{"compound": "FeRuMgP₂", "space_group": "I4̄m2", "system": "point defect V_Ru×, periodic cell with 25 atoms", "method": "OFR2", "density of states within about 0.4 eV of the Fermi level [states/eV per atom]": 0.566}
{"compound": "Zn₆Cu₅Pd", "space_group": "C2/m", "system": "point defect Au_Zn (next to 6 Cu, 2 Pd and 4 Zn), 1/18 substitution", "method": "GGA-PBEsol", "substitution energy [eV]": 0.14}
{"compound": "ZnAgScY", "space_group": "F4̄3m", "system": "(1 1 0) surface plane, film thickness 9.8 Å", "method": "r²SCAN", "work function [eV]": 3.60}
{"compound": "Ti4Ir3", "space_group": "P-1", "method": "MACE-MPA-0 (machine-learned potential)", "remark": "doubtful", "lowest optical phonon at the zone centre (negative if imaginary) [cm⁻¹]": 65.46}
{"compound": "paraelectric barium monoaluminate", "method": "SOGGA11", "formation energy [eV/atom]": -2.74, "measured": "BaAl2O4 (P63): formation enthalpy -2327.6 kJ/mol (298 K)"}
{"compound": "Au₃Sc", "space_group": "Pmmn", "system": "(1 0 0) surface plane, film thickness 9.6 Å", "method": "HSE", "work function [eV]": 4.45}
{"compound": "Al₃Fe₂Si", "space_group": "Fd3̄m", "system": "point defect Au_Fe, 1/8 substitution", "method": "MACE-MPA-0 (machine-learned potential)", "substitution energy [eV]": 1.27}
{"compound": "Y₃PSb₂", "space_group": "I4/mmm", "system": "(0 0 1) surface plane, film thickness 8.9 Å", "method": "GGA-PBEsol", "surface energy [J/m2]": 0.51}